Simulation summary

PBEsol gives metacinnabar (mercury sulfide) (same cell size and shape as CdS) a nearest-neighbor distance averaged over all atoms of 2.526 angstrom and an average nearest-neighbor distance at the 4-coordinate Hg site of 2.526 angstrom.
PBE predicts that rocksalt zinc oxide (space group Fm-3m) ((110) plane strained biaxially by -3%, remaining dimensions unchanged) has a nearest-neighbor distance averaged over all atoms of 2.104 angstrom, a distance from zinc to the closest atom in its first coordination shell of 2.104 angstrom and a maximum first-shell Zn–neighbour separation r_max of 2.137 angstrom.
PBE predicts that SnTiSr2O6 (space group P4/mbm) (same cell size and shape as Sr2HfSnO6) has a nearest-neighbor distance averaged over all atoms of 2.173 angstrom and an average nearest-neighbor distance at the 6-coordinate Ti site of 2.026 angstrom.
PBEsol gives Cu2Ni2Ru (space group C2/m) ((100) plane strained biaxially by +3%, remaining dimensions unchanged) a nearest-neighbor distance averaged over all atoms of 2.515 angstrom, a distance from nickel to the closest atom in its first coordination shell of 2.522 angstrom and a maximum first-shell Ni–neighbour separation r_max of 2.725 angstrom.
PBEsol predicts that ZrP2S6 (space group Fdd2) (on the lattice of TiP2S6) has a nearest-neighbor distance averaged over all atoms of 2.085 angstrom and an average nearest-neighbor distance at the 6-coordinate Zr site of 2.544 angstrom.
PBEsol gives Zn2MgSe3 (space group P3m1) (same cell size and shape as MgZn2S3) a nearest-neighbor distance averaged over all atoms of 2.346 angstrom and an average nearest-neighbor distance at the 4-coordinate Se site of 2.364 angstrom.
PBEsol predicts that NbWC (space group P3m1) (+1% uniaxial strain along [11-20], other dimensions held) has a nearest-neighbor distance averaged over all atoms of 2.132 angstrom, a distance from niobium to the closest atom in its first coordination shell of 2.166 angstrom and a maximum first-shell Nb–neighbour separation r_max of 2.176 angstrom.
PBEsol predicts that a 2D form of PbSn3S2Se2 (+3% in-plane biaxial strain) has a nearest-neighbor distance averaged over all atoms of 2.637 angstrom, a thickness between the outermost atoms of 2.792 angstrom, a distance from lead to the closest atom in its first coordination shell of 2.642 angstrom and a maximum first-shell Pb–neighbour separation r_max of 3.172 angstrom.
rVV10 gives In2ClI (space group Amm2) ((001) plane strained biaxially by +3.6%, remaining dimensions unchanged) a nearest-neighbor distance averaged over all atoms of 3.041 angstrom, a distance from indium to the closest atom in its first coordination shell of 2.829 angstrom and a maximum first-shell In–neighbour separation r_max of 3.829 angstrom.
PBEsol predicts that AlBN2 (space group R3m) (uniaxially strained by +1% along [0001], zero transverse strain) has a nearest-neighbor distance averaged over all atoms of 1.648 angstrom, a distance from aluminum to the closest atom in its first coordination shell of 1.810 angstrom and a maximum first-shell Al–neighbour separation r_max of 1.897 angstrom.
PBEsol gives FePtPdNi (space group R3m) (+2% biaxial strain in the (10-10) plane, other dimensions held) a nearest-neighbor distance averaged over all atoms of 2.560 angstrom, a distance from platinum to the closest atom in its first coordination shell of 2.663 angstrom and a maximum first-shell Pt–neighbour separation r_max of 2.896 angstrom.
PBEsol predicts that GaCu2Ag (space group F-43m) (same cell size and shape as AgCu2Al) has a nearest-neighbor distance averaged over all atoms of 2.597 angstrom and an average nearest-neighbor distance at the 8-coordinate Ga site of 2.597 angstrom.
PBE gives InLuO3 (space group C2/m) (same cell size and shape as LuGaO3) a nearest-neighbor distance averaged over all atoms of 2.063 angstrom and an average nearest-neighbor distance at the 4-coordinate In site of 2.113 angstrom.
PBE gives HfCaH6 (space group R-3m) (same cell size and shape as SrHfH6) a nearest-neighbor distance averaged over all atoms of 2.040 angstrom and an average nearest-neighbor distance at the 14-coordinate Ca site of 2.503 angstrom.
PBE+D3(BJ) gives WVS3Te (space group P3m1) (same cell size and shape as TaWS3Te) a nearest-neighbor distance averaged over all atoms of 2.456 angstrom and an average nearest-neighbor distance at the 6-coordinate V site of 2.394 angstrom.
PBEsol predicts that ScInO3 (space group P63/mmc) (same cell size and shape as InAlO3) has a nearest-neighbor distance averaged over all atoms of 1.975 angstrom and an average nearest-neighbor distance at the 5-coordinate Sc site of 1.927 angstrom.
PBEsol predicts that Cd3BeS2Se2 (space group P3m1) ((11-20) plane strained biaxially by +1%, remaining dimensions unchanged) has a nearest-neighbor distance averaged over all atoms of 2.420 angstrom, a distance from sulfur to the closest atom in its first coordination shell of 2.084 angstrom and a maximum first-shell S–neighbour separation r_max of 2.528 angstrom.
PBE gives SnSeO5 (space group Pnma) (same cell size and shape as SnSO5) a nearest-neighbor distance averaged over all atoms of 1.716 angstrom and an average nearest-neighbor distance at the 4-coordinate Se site of 1.653 angstrom.
PBEsol predicts that Si2CN4 (space group Aea2) ((001) plane strained biaxially by +2.4%, remaining dimensions unchanged) has a nearest-neighbor distance averaged over all atoms of 1.516 angstrom, a distance from silicon to the closest atom in its first coordination shell of 1.728 angstrom and a maximum first-shell Si–neighbour separation r_max of 1.767 angstrom.
PBEsol predicts that Tl3ClBr2 (space group P-6m2) (+3.38% shear, axes [0001] and [1-100]) has a nearest-neighbor distance averaged over all atoms of 3.172 angstrom, a distance from chlorine to the closest atom in its first coordination shell of 3.117 angstrom and a maximum first-shell Cl–neighbour separation r_max of 3.228 angstrom.
PBEsol predicts that a sheet of SbNbC2 (on the lattice of SbVC2) has a nearest-neighbor distance averaged over all atoms of 2.058 angstrom, a thickness between the outermost atoms of 3.781 angstrom and an average nearest-neighbor distance at the 4-coordinate Nb site of 2.012 angstrom.
r2SCAN predicts that Ge5Si3 (space group P3m1) ((0001) plane strained biaxially by +2.4%, remaining dimensions unchanged) has a nearest-neighbor distance averaged over all atoms of 2.430 angstrom, a distance from silicon to the closest atom in its first coordination shell of 2.366 angstrom and a maximum first-shell Si–neighbour separation r_max of 2.452 angstrom.
PBEsol gives MAX-phase GaTi2C (+5.4% shear, axes [0001] and [11-20]) a nearest-neighbor distance averaged over all atoms of 2.243 angstrom, a distance from titanium to the closest atom in its first coordination shell of 2.079 angstrom and a maximum first-shell Ti–neighbour separation r_max of 2.109 angstrom.
PBEsol predicts that rutile nickel fluoride (uniaxially strained by +1.6% along [110], zero transverse strain) has a nearest-neighbor distance averaged over all atoms of 1.996 angstrom, a distance from nickel to the closest atom in its first coordination shell of 1.987 angstrom and a maximum first-shell Ni–neighbour separation r_max of 2.016 angstrom.